formula; symmetry; theory; remark; result
hexagonal Sc₂Co₃Si; P6₃/mmc; DFT (r2SCAN); With all its spins parallel, the crystal lies 6.2 meV per spin above this order in r2SCAN, which is far more than in the model. So its spins don't follow the model, and none of these values can be relied on; average spin moment per Co atom including induced moments 1.01 μB
tetragonal Cr₂RhIr; I4/mmm; DFT (r2SCAN); -; average spin moment per Cr atom including induced moments 2.56 μB
trigonal Ti₃P₂S₈; P-3m1; DFT (r2SCAN); -; average spin moment per Ti atom including induced moments 0.67 μB
NH4FeBP2O8(OH); P21/c; r2SCAN+U; -; average spin moment per Fe atom including induced moments 5 μB
CsPb2TiCl8; P-1; r2SCAN+U+rVV10; -; average spin moment per Ti atom including induced moments 1 μB
hexagonal TiPdZn; P-62m; DFT (r2SCAN); -; average spin moment per Ti atom including induced moments 0.67 μB
monoclinic Rb₅IrO₆; C2/m; DFT (r2SCAN); -; average spin moment per Ir atom including induced moments 1.97 μB
Ba2RhTiO6; Fm-3m; DFT (r2SCAN); -; average spin moment per Rh atom including induced moments 1 μB
rhombohedral Co₂FeGeO₆; R3; r2SCAN+U; -; average spin moment per Fe atom including induced moments 5 μB
B2 VRu; Pm-3m; DFT (r2SCAN); -; average spin moment per V atom including induced moments 0.80 μB
CoAl2Cr3S8; R3m; DFT (r2SCAN); -; "average spin moment per Co atom including induced moments 2.12 μB; average spin moment per Cr atom including induced moments 3.04 μB"
triclinic C₁₈H₂₀CuN₆O₈; P-1; r2SCAN+rVV10; -; average spin moment per Cu atom including induced moments 1 μB
orthorhombic MgCoSnO₄; Imma; r2SCAN+U; -; average spin moment per Co atom including induced moments 3 μB
trigonal Ba₃Fe₂InO₈; P-3m1; r2SCAN+U; -; average spin moment per Fe atom including induced moments 4.5 μB
monoclinic CsMnMo₂O₈; C2/m; r2SCAN+U; -; average spin moment per Mn atom including induced moments 4 μB
trigonal CdFe₂I₂Br₆; P-3; r2SCAN+U+rVV10; -; average spin moment per Fe atom including induced moments 5 μB
HfZrFe; C2/m; DFT (r2SCAN); With all its spins parallel, the crystal lies 9.4 meV per spin above this order in r2SCAN, which is far less than in the model. So its spins don't follow the model, and none of these values can be relied on; average spin moment per Fe atom including induced moments 0.89 μB
orthorhombic Sc₃Fe₂Si₃; Cmcm; DFT (r2SCAN); -; average spin moment per Fe atom including induced moments 1.27 μB
tetragonal CaYCo₄Ge₄; P4/mmm; DFT (r2SCAN); With all its spins parallel, the crystal lies 10 meV per spin above this order in r2SCAN, which is far less than in the model. So its spins don't follow the model, and none of these values can be relied on; average spin moment per Co atom including induced moments 0.70 μB
hexagonal CsNiI₃; P6₃/mmc; r2SCAN+U+rVV10; -; average spin moment per Ni atom including induced moments 2 μB
A-site-ordered perovskite PrCu₃Ru₄O₁₂; -; DFT (r2SCAN); -; "average spin moment per Cu atom including induced moments 0.72 μB; average spin moment per Ru atom including induced moments 1.75 μB"
KMnP; P4/nmm; DFT (r2SCAN); -; average spin moment per Mn atom including induced moments 4.52 μB
AgMn(PO4)2; P-1; r2SCAN+U; Some of its fitted couplings may be false, so none of these values can be relied on; average spin moment per Mn atom including induced moments 2 μB
cubic Ra₂AcOsO₆; Fm-3m; DFT (r2SCAN); -; average spin moment per Os atom including induced moments 2.89 μB
orthorhombic HfCoIr; Imma; DFT (r2SCAN); -; average spin moment per Co atom including induced moments 1.8 μB
triclinic C₁₄H₂₈CoNa₂O₂₀; P-1; r2SCAN+U+rVV10; -; average spin moment per Co atom including induced moments 3 μB
trigonal TaVMoO₆; P-31c; DFT (r2SCAN); -; "average spin moment per V atom including induced moments 1.92 μB; average spin moment per Mo atom including induced moments 2.07 μB"
orthorhombic KEuPO₄; Pnma; r2SCAN+U; -; average spin moment per Eu atom including induced moments 6.99 μB
trigonal NaAgTcCl₆; P-31c; DFT (r2SCAN); -; average spin moment per Tc atom including induced moments 3 μB
orthorhombic Cs₂LiMnBr₅; Cmc2₁; r2SCAN+U+rVV10; -; average spin moment per Mn atom including induced moments 5 μB
hexagonal LaHg₂; P6/mmm; DFT (r2SCAN); -; average spin moment per La atom including induced moments 0.22 μB
rhombohedral NiPdF₆; R-3; r2SCAN+U; -; average spin moment per Ni atom including induced moments 2 μB